## MgNi2Te3 in P6322, no. 182
r2SCAN results
E_f: -0.25 eV per atom

## Li2CO3 (lithium carbonate) in P63/mmc, no. 194
SevenNet-l3i5+D3(BJ) (machine-learned potential) results
E_f: -1.82 eV per atom
lab value: Li2CO3 (C2/c): formation enthalpy -289.7 kcal/mol (298 K)

## Ti6CuTe2 in P-62m, no. 189
HSE06 results
E_f: -0.40 eV per atom

## Hf2Ta3Nb3C8 in C2/m, no. 12
PET-OMat-S (machine-learned potential) results
E_f: -0.71 eV per atom

## MgAgInSe2S in Cm, no. 8
LDA results
remark: doubtful: it includes the strain energy of another functional's geometry
E_f: -0.67 eV per atom

## Ca4Mg4SiGe3 in I4mm, no. 107
HSE06 results
E_f: -0.55 eV per atom

## NaAg2InCl6 in R3, no. 146
LDA results
remark: doubtful: it includes the strain energy of another functional's geometry
E_f: -1.09 eV per atom

## ordered In0.8Ga0.2N in Imm2, no. 44
r2SCAN results
E_f: -0.17 eV per atom

## Y3Ni2Zn in P4/mmm, no. 123
PBEsol results
E_f: -0.35 eV per atom

## Pd3InSn2 in Cmcm, no. 63
PET-OMAD-S (machine-learned potential) results
E_f: -0.51 eV per atom

## MgBe3C4N8 in I222, no. 23
PET-OMat-S (machine-learned potential) results
E_f: -0.56 eV per atom

## GaBNP in C2/m, no. 12
r2SCAN+D3(BJ)-ATM results
E_f: -0.37 eV per atom